Simulation summary

We ran RPBE ΔSCF on r²SCAN+rVV10 geometries on a surface Ru atom (bonded to 6 Al and 4 Ru, and to O of the adsorbate; level with the adsorbate-free surface's top heavy atom; one of 2 alike) beside intact adsorbed OH on clean (110)-oriented RuAl surface (adsorbed at a surface density of 1.00 × 10¹⁴ per cm²) (remark: its lab check passed, but had no case like this) and found that its binding energy offset of the ruthenium 3d5/2 photoemission peak from the substrate's own peak is -0.03 eV.